Calculated properties

r²SCAN run on Ir10Au16Be14Zn4Al in #87 finished: incompressibility = 175 GPa
r²SCAN run on Hf2ZnSb3 in #115 finished: incompressibility = 98 GPa
r²SCAN+rVV10 run on Pd3Te2 in Cmcm finished: incompressibility = 122 GPa
r²SCAN run on Ba2CdAs2 in #59 finished: incompressibility = 38 GPa
r²SCAN+rVV10 run on Ag2GeTeO6 in #146 finished: incompressibility = 124 GPa
r²SCAN+rVV10 run on NbReO6 in #4 finished: incompressibility = 75 GPa
r²SCAN run on Fe3Co2As4 in #84 finished: incompressibility = 87 GPa
r²SCAN run on Fe5Rh4Al in #38 finished: incompressibility = 210 GPa
r²SCAN run on Sn2GeMo3O12 in #62 finished: incompressibility = 18 GPa
r²SCAN run on CrHf2N4 in #55 finished: incompressibility = 257 GPa
r²SCAN+U run on Cs8Mo3O12(AsO4) in #2 finished: incompressibility = 22 GPa
PBEsol run on CuAu6In2 in #189 finished: incompressibility = 134 GPa
r²SCAN+rVV10 run on Sr24AgSi7O8 in #6 finished: incompressibility = 51 GPa
r²SCAN+rVV10 run on Ba4TiBi4 in #137 finished: incompressibility = 31 GPa
r²SCAN run on MnFeGe in P-62m finished: incompressibility = 149 GPa
r²SCAN run on Gd2MgHfO6 in #14 finished: incompressibility = 162 GPa
PBEsol run on Ca2Y8Th2C15 in #10 finished: incompressibility = 101 GPa
r²SCAN run on ThMgSbN in R-3m finished: incompressibility = 76 GPa
r²SCAN+rVV10 run on CsTh2As2P in #156 finished: incompressibility = 53 GPa
r²SCAN run on Mg3Hf4Co4Cu3Sb7 in R3 finished: incompressibility = 112 GPa
r²SCAN run on Ti2VN3 in #12 finished: incompressibility = 278 GPa
r²SCAN run on BaSrAlSbO6 in F-43m finished: incompressibility = 171 GPa
r²SCAN run on ScTaN in #129 finished: incompressibility = 203 GPa
r²SCAN+rVV10 run on Ba2Mg2Sb2Te in R-3m finished: incompressibility = 38 GPa